{"compound": "V3N2", "space_group": "R-3c", "method": "DFT-r2SCAN", "bulk modulus [GPa]": 300}
{"compound": "Ca3Mg2Ni13", "space_group": "R-3m", "method": "DFT-r2SCAN", "bulk modulus [GPa]": 121}
{"compound": "BiPd₂Ca₂", "space_group": "Fdd2", "method": "DFT-r2SCAN", "bulk modulus [GPa]": 59}
{"compound": "Tl₂MgC₂O₆", "space_group": "R3̄", "method": "r²SCAN+rVV10", "bulk modulus [GPa]": 30}
{"compound": "NbAl₁₆Bi₇Se₃₂", "space_group": "I4", "method": "DFT-r2SCAN", "bulk modulus [GPa]": 23}
{"compound": "SbSe₂", "space_group": "C2/m", "method": "r²SCAN+D4", "bulk modulus [GPa]": 27}
{"compound": "Mn3GaC", "space_group": "Pm-3m", "method": "r²SCAN+rVV10", "bulk modulus [GPa]": 118}
{"compound": "NiAs-type PbNi", "method": "DFT-r2SCAN", "bulk modulus [GPa]": 102}
{"compound": "Ca₉Ge₅", "space_group": "P6₃/m", "method": "DFT-r2SCAN", "bulk modulus [GPa]": 41}
{"compound": "MnCs₂Br₅", "space_group": "P4/mmm", "method": "r²SCAN+rVV10", "bulk modulus [GPa]": 14}
{"compound": "SrCa2F6", "space_group": "I4/mmm", "method": "r²SCAN+rVV10", "bulk modulus [GPa]": 87}
{"compound": "Ni₄Mn", "space_group": "I4/m", "method": "DFT-PBEsol", "bulk modulus [GPa]": 209}